Calculated properties

r2SCAN+rVV10 gives CaLa₃Y₂Se₆ in C2/m a ħω_p of 3.97 eV, a root mean square (RMS) electron velocity on the Fermi surface of 5.76 ×10⁵ m/s, a λ × ρ0 of 19.1 ×10⁻¹⁶ Ω m², a lowest Drude plasma frequency of 3.74 eV, a maximum plasma energy ħω_p of 4.24 eV and a ρλ product along the best axis of 17.2 ×10⁻¹⁶ Ω m².
r²SCAN gives CaTi₂Ga₄ in I4/mmm a total magnetic moment per atom of 0.00 μB/atom.
r²SCAN predicts that Ra₂MgF₆ in I4/mmm has a Vzz at the Ra nucleus of -0.75 ×10²¹ V/m², a Ra quadrupolar asymmetry parameter ηQ of 0.00, a Vzz at the Mg nucleus of -2.13 ×10²¹ V/m², a Mg quadrupolar asymmetry parameter ηQ of 0.00, a magnitude of CQ(Mg) of 10.2 MHz and a highest-frequency Mg NQR line of 3.07 MHz.
r²SCAN predicts that Ta₂NiRh in P4mm has a D(EF) with spin-orbit interaction of 0.47 per eV per atom and an E_coh (SOC) of 6.60 eV/atom.
r²SCAN gives Zr5FePt2 in Pbam a calculated electronic band gap Eg with SOC included of 0.00 eV.
r²SCAN gives DyMn₂Si₂ in I4/mmm (remark: metallic, and in good metals electrons carry most of the heat) a Pugh ratio (K/G) of 1.45, a speed of longitudinal sound waves of 6.01 km s⁻¹, a transverse wave speed cT of 3.60 km s⁻¹, an average speed of sound of 3.99 km s⁻¹, a θD of 474 K and a minimum lattice contribution to the thermal conductivity of 1.2 W/(m·K).
r²SCAN predicts that Sc(BF₄)₃ in P6₃/m has a shear modulus of elasticity of 19.3 GPa, an E-modulus of 48.1 GPa, a Poisson ratio (ν) of 0.25, a D_calc of 2.86 g cm⁻³, an incompressibility K of 21.8 GPa and a universal elastic anisotropy index of 3.3.
r²SCAN predicts that Ag₄AuGa in Amm2 has an elastic tensor component C44 of 21.5 GPa, an elastic tensor component C55 of 14.3 GPa and an elastic tensor component C66 of 25.5 GPa.